With PBEsol on HSE06 geometries, we obtain for a lithium dopant on a magnesium site paired with a lithium dopant on a magnesium site in rocksalt MgO (charge -1, spin 1/2, about C2v symmetry, nucleus: Mg with 6 O at 2.07 to 2.13 Å, 2.13 Å from the atom with the most spin, mean of 2 alike) (remark: HSE06, which gave the structure, may spread the hole too far; the isotropic part lacks core polarization) a ²⁵Mg isotropic hyperfine coupling constant of 1.78 MHz and an anisotropic ²⁵Mg hyperfine coupling constant b (A∥ = a + 2b) of -0.12 MHz.